Calculated properties

SnGe₃Br₈ in P6̄m2, #187, -4.5% equibiaxial strain in (0001)
functional: HSE06@PBE
calculated VBM–CBM gap: 1.6 eV

CoFe in P-6m2, -0.5% biaxial strain in the (0001) plane
functional: PBE
calculated VBM–CBM gap: 0.0 eV
measured: unstrained CoFe (phase not stated): band gap 0 eV (metallic, no gap)

CoPtFe₂ in Pmmm, #47
functional: BLYP
calculated VBM–CBM gap: 0.0 eV

ReVS2Se2 in P-6m2
functional: optB88-vdW
calculated VBM–CBM gap: 0.0 eV

NbCu₂KSe₄ in Ama2, #40, at 4 GPa
functional: HSE06
calculated VBM–CBM gap: 2.1 eV

2H-SiC in P63mc, +0.75% biaxial strain in the (0001) plane
functional: GW (G0W0 from PBE)
calculated VBM–CBM gap: 3.2 eV
measured: unstrained SiC (2H, P63mc): band gap 3.2 eV

RbLi2Sb in Fm-3m
functional: PBEsol
calculated VBM–CBM gap: 1.2 eV

Tl₃AsSe₂S in Cm, #8, -0.8% [001] uniaxial strain
functional: PBE0@PBE
calculated VBM–CBM gap: 2.1 eV